{"formula": "bare copper(111)", "case": "butylamine adsorbed, in-plane cell area 0.88 nm²", "xc": "r2SCAN+rVV10", "minimum N(molecule)–Cu(surface) distance [angstrom]": 2.10, "q_Bader of the adsorbed molecule [e]": 0.06}